trigonal Ca₃Zn₅S₇Se in P3m1, #156 by GGA-PBEsol => orientationally averaged effective hole mass (harmonic average) 0.447 m₀
TaZr2Ge6 in C222 by PET-OMat-S (machine-learned potential) => E_f -0.4 eV/atom
cubic Ru₂AlSi in Fm-3m, #225, +1% axial strain along [110] at fixed cross-section by r2SCAN+rVV10 => density of states within about 0.2 eV of the Fermi energy 0.396 states/eV per atom, average band velocity magnitude at E_F 6.584 10⁵ m/s
moncheite (PtTe₂), [1-100]–[11-20] shear strain: +1.5% by LDA (VWN) => density of states within about 0.2 eV of the Fermi energy 0.422 states/eV per atom, average band velocity magnitude at E_F 5.144 10⁵ m/s
tetragonal HfZrO₄ in P-42₁m, #113, fixed HfTiO₄ cell by r²SCAN => calculated band gap 4.6 eV
rhombohedral BeZn₄Se₅ in R3m, #160 by HSE06 => calculated band gap 2.8 eV
rhombohedral Hf₃Si₃N₈ in R-3m, #166 by HSE06 => lowest optical phonon frequency at Γ (imaginary shown as negative) 122.3 cm⁻¹
trigonal TiTa₂W₃N₆ in P3m1, #156 by HSE06 => density of states within about 0.4 eV of the Fermi energy 0.283 states/eV per atom